DFT results

ωB97M(2) with measured sublimation enthalpies predicts that the decomposition reaction Ni(PF3)4(g) → Ni(s) + 4PF3(g) (remark: the same calculation in ωB97M-V missed its lab check) has a ΔH_298K for the reaction of 3.74 eV.
rev-vdW-DF2 predicts that coherently strained W on Pt(110) (remark: the same calculation in r2SCAN+rVV10 missed its lab check on wetting) has a wetting energy per atom for monolayer 1 (relative to unstrained bulk metal, negative if wetting is favorable) of 0.36 eV, a layer 2 addition energy per atom, relative to the equilibrium bulk metal of 0.48 eV, a layer 3 addition energy per atom, relative to the equilibrium bulk metal of 0.29 eV, a difference in surface energy between the 1 ML-covered and clean substrate, film atoms referenced to the bulk metal of 0.53 J/m², an E_b(1 ML) = (E_slab + N E_atom − E_ML/slab)/N of 8.37 eV and an energy per atom to bury the first monolayer beneath the top substrate layer of -1.17 eV.
ωB97M-V//ωB97X-D3(BJ) gives the gas-phase dissociation LaOF⁺ → LaF + O⁺ (remark: not checked against measurements; spin-contaminated) a dissociation energy at 0 K of 12.61 eV.
r²SCAN-D4//ωB97X-D3(BJ) predicts that the gas-phase proton-transfer reaction Zn(CH3)2 + HCOOH → Zn(HCOO)(CH3) + CH4 has a ΔH of reaction at 298 K of -126.3 kJ mol⁻¹.
rev-vdW-DF2//r²SCAN+rVV10 gives HCOOH adsorbed on bare α-quartz SiO2(0001), closed by siloxane bridges (coverage 0.70 per nm², intact) (remark: not checked against measurements) an adsorption energy (negative if bound) of -0.29 eV.
harmonic transition-state theory on rev-vdW-DF2 predicts that the reaction AlH2(Me-amd)* → AlH(Me-amd)* + H* on Al/Ni-terminated NiAl(110) (Me-amd: N,N'-dimethylacetamidinate) (remark: this method missed its lab check on barriers) has a lg(k_fwd/s⁻¹) at 200 °C of 12.7, a lg(k_fwd/s⁻¹) at 300 °C of 12.7, a lg(k_fwd/s⁻¹) at 400 °C of 12.8, a log10 of the reverse rate constant in s⁻¹ at 300 °C, per site at unit coverages of 11.2 and a log10 of the reaction probability per gas-surface collision at 300 °C of 0.0.
r²SCAN + Landauer transport predicts that C segregated at the fcc Cu Σ5 (310)[001] symmetric tilt GB (interstitial, 2.47 solute atoms/nm²) (remark: this method missed its lab check on pure metals' clean boundaries) has a solute-induced increase in specific grain boundary resistance of 0.336 fΩ m², an AR of 0.489 fΩ m², an average electron reflection coefficient of 35.9 % and a Landauer–Büttiker conductance per unit area of 0.7333 ×10¹⁵ S/m².
HSE06 on r²SCAN geometries predicts that an O atom (bonded to 1 In and 2 Ga; 3.02 Å from the defect) at interstitial H (charge +1; as a hydroxyl; nearest metals Ga at 2.4 Å, Zn at 2.5 Å, In at 2.7 Å, Ga at 2.8 Å and In at 3.1 Å) in InGaZnO4 in the amorphous state (remark: such values missed their lab check; a learned potential made the glass) has a ¹⁷O quadrupole coupling C_Q (eQV_zz/h) of 5.59 MHz.
PBE0-D3(BJ)//ωB97X-D3(BJ) predicts that the gas-phase dissociation MgH(NMe2) → MgH + NMe2 (remark: not checked against measurements) has a D_0 of 2.69 eV.
r2SCAN predicts that a regular O atom near the interface of HfO2/SiO2 on Si(001) (1.3 Å into the amorphous SiO2 from interface 4, the lower (001) face of Si against SiO2, total charge +1, reaction: H in a bond of the channel → H on the interface's O) (remark: one path at one site in one model; only H's modes are counted; not checked against measurements) has a zero-point energy contribution to the forward reaction barrier for hydrogen (¹H) of -0.055 eV, a zero-point energy contribution to the forward reaction barrier for deuterium of -0.039 eV, a zero-point vibrational energy correction to the reverse activation barrier, ordinary hydrogen (¹H) of -0.161 eV, a zero-point contribution to the barrier of the back reaction with deuterium of -0.114 eV, a zero-point energy correction to the reaction energy, with hydrogen of 0.106 eV and a zero-point energy contribution to ΔE of reaction, with deuterium of 0.075 eV.
r²SCAN + harmonic transition-state theory gives interstitial chlorine diffusion in Pt (space group Fm-3m) (remark: not checked against measurements; run without spin, though r2SCAN would give the crystal moments; the small cell strains the interstitial, raising its energy; the small cell strains the saddle, raising its energy; most of the impurity would be trapped at vacancies, so a measured diffusivity would be lower) a common logarithm of the diffusion constant in m² s⁻¹ at 100 °C of -19.8, a common logarithm of the diffusion constant in m² s⁻¹ at 400 °C of -13.8, a common logarithm of the diffusion constant in m² s⁻¹ at 800 °C of -11.0, an apparent activation energy of the diffusion coefficient at 400 °C of 1.00 eV and a log₁₀[D₀/(m² s⁻¹)] at 400 °C of -6.3.
r²SCAN + Boltzmann transport with a constant mean free path gives RhZn13 (space group C2/m) (r2SCAN structure, axes c < b < a) (remark: this method missed its lab check; the bands' parts of the mean Hall coefficient nearly cancel, so unequal scattering could change even its sign) an apparent carrier density 1/(e·abs(⟨R_H⟩)) at 295 K of 6.14 ×10²² cm⁻³ and a μ_Hall/ℓ (T = 295 K, MFP ℓ in nm) of 0.655 cm2/V·s.
transition-state theory on r²SCAN+rVV10 gives the reaction Ru(tmm)(CO)3 → Ru(tmm)(CO)2* + CO (Ru(tmm)(CO)3 = tricarbonyl(trimethylenemethane)ruthenium) at a full inhibitor layer of bis(dimethylamino)dimethylsilane (bound by SiMe2(NMe2)2 + H* → SiC4H12N* + C2H7N; 1.4 per nm²) on Cu2O(100) surface bearing 5.6 bridging OH groups per nm², representing the native oxide of copper (1.43 nm² periodic slab, gas held at 10 Pa) (remark: not checked against measurements; with estimated vibrations) a common logarithm of k_des in s⁻¹ for the volatile product at 250 °C of 13.0 and a log10 of the reactive sticking coefficient at 250 °C of -14.9.
HSE06-D3(BJ)//r²SCAN+rVV10 predicts that the etch step (*Si)SiCl3 → *SiCl + SiCl2(g) (SiCl2 leaving; once the site has reacted with 2 Cl2) on Si0.5Ge0.5(100)-(2×1), with one Cl on each dimer atom (1.22 nm² cell) (remark: r2SCAN+rVV10 missed its lab check on barriers; includes the strain of a crowded layer; one random arrangement of the alloy) has an activation energy of 0.85 eV and a reverse activation energy from the adsorbed products of 0.27 eV.
r2SCAN predicts that Si2 Ti1 (space group Fddd) (C54 cell with b < a < c, [001] tension with full relaxation of lateral and shear stresses) (remark: past the first instability in r2SCAN) has an energy relative to the unstrained structure at 25% tensile strain of 502.8 meV atom⁻¹.
PBE0-D3(BJ)//ωB97X-D3(BJ) predicts that the polar dissociation of an isolated BH2I molecule to BH2⁺ and I⁻ by electron impact (remark: not checked against measurements) has a reaction threshold energy from thermochemistry at 0 K of 9.18 eV.
rev-vdW-DF2 gives the reaction Ta(NH3)F4* → Ta(NH2)(HF)F3* on N-terminated ε-TaN(10-11) (remark: this method puts whole depositions too far uphill) an energy change of the surface reaction, each species adsorbed on its own of 0.89 eV.
LAK ΔSCF on r²SCAN geometries gives a Zn atom (neighbours O at 1.94, 1.97, 2.07 and 2.42 Å; H at 1.64 Å; nearest metal Zn at 2.93 Å; 1.64 Å from the defect) at an O vacancy holding one H (charge +1; as H on metal; the missing O was bonded to 1 In and 3 Zn; nearest metals Zn at 1.8 Å, In at 2.1 Å, Zn at 2.4 Å, Zn at 2.4 Å and In at 3.6 Å) in amorphous In-Ga-Zn oxide (In:Ga:Zn = 5:1:6) (remark: not checked against measurements; a learned potential made the glass; without the cell's charged background, about 0.2 eV higher per unit of positive charge) an E_B(Zn 2p) − ⟨E_B(Zn 2p, defect-free film)⟩ of 0.06 eV.
r²SCAN-D4//PBE0-D3(BJ) gives the gas-phase reaction NbOCl3 → NbOCl2 + Cl (remark: not checked against measurements) a molar reaction enthalpy at 298 K of 450.0 kJ mol⁻¹.
r2SCAN predicts that one added water molecule (whole or as two hydroxyls) in amorphous In-Ga-Zn oxide (In:Ga:Zn = 1:4:1) (at a site beside a void where it rests at charge 0 as two hydroxyls, with O bonded to Ga at 1.84 Å, Zn at 2.09 Å, and O bonded to In at 2.21 Å, In at 2.26 Å, In at 2.44 Å, Fermi level at the conduction band minimum, against water vapour) (remark: a learned potential made the glass; not checked against measurements, and a related check on crystals missed; without dispersion; one site in one model) has a ΔE_f (charge 0) of -1.25 eV.
CCSD(T) with measured sublimation enthalpies and rev-vdW-DF2's formation energy of the solid predicts that the reaction NbH3Cp2(g) + 4 SiH3N(CH3)2(g) → NbSi2(s) + 2 cyclo[CH(SiH3)CHCHCHCH](g) + 4 CH3NCH2(g) + 13/2 H2(g) has a ΔH_298K for the reaction of 4.39 eV.
r²SCAN+rVV10 gives Mg_4 cluster supported on a WSe2 monolayer (energetically best mounded or standing shape) a shortest Mg-Mg distance in the cluster of 3.05 Å, a shortest distance to a surface Se atom of 3.00 Å, a total Bader charge of the cluster of 1.49 e, a cluster net spin magnetic moment from Hirshfeld analysis of 0.0 μB and an E_adh (vs. isolated cluster at its as-adsorbed geometry, positive if bound) of 0.87 eV.
r2SCAN predicts that the hcp Ru(0001)/fcc Ir(111) interface (the lowest in energy of 3 small samples, listed from the bottom up, strained by up to 0.3%, close-packed rows parallel, with about 25% of the atoms exchanged at random between the two interfacial planes) (remark: the mixing is imposed, and needn't be stable) has a lower ruthenium net Bader charge per unit area of 3.4 e/nm² and a Bader charge transfer per unit area, top Ir (positive when this Ir donates electrons) of -3.4 e/nm².
r²SCAN+rVV10 gives an isolated slab with 5 metal-atom layers built from bulk ferroelectric Pca21 HfO2 in the (111) orientation (polar axis [001], HCl-covered surfaces (3 HCl/45 Å² each)) (remark: not checked against measurements) a mean cation Bader charge Q_B in cation layer 1 from the positively polarised surface of 2.63 e, a mean cation Bader charge Q_B in cation layer 2 from the positively polarised surface of 2.66 e, a mean cation Bader charge Q_B in cation layer 3 from the positively polarised surface of 2.66 e, a mean cation Bader charge Q_B in cation layer 4 from the positively polarised surface of 2.66 e and a mean cation Bader charge Q_B in cation layer 5 from the positively polarised surface of 2.64 e.